Ta2VMo6 [C2/m, #12] was studied in r2SCAN meta-GGA, where its shear modulus μ equals 102 GPa, its E equals 269 GPa, its ν equals 0.32, its crystal density equals 11.5 g/cm³, its bulk modulus under hydrostatic loading equals 250 GPa and its A^U equals 0.35.

Within r2SCAN meta-GGA, CaCo4Ge6 [I-42m, #121] is found to have a worst-axis resistivity scaling figure of merit ρ0 × λ of 56.8 ×10⁻¹⁶ Ω m².

Within r2SCAN meta-GGA, IrAl6Si2 [P-62m, #189] is found to have a bulk modulus B of 109 GPa.

Ba2PdNpS6 [C2/m] was studied in r²SCAN+rVV10, where its occupied Np 5f band centre relative to the VBM equals -1.05 eV, its S 3p PDOS per atom integrated over occupied states equals 4.7 and its occupied S 3p band centre relative to the VBM equals -2.53 eV.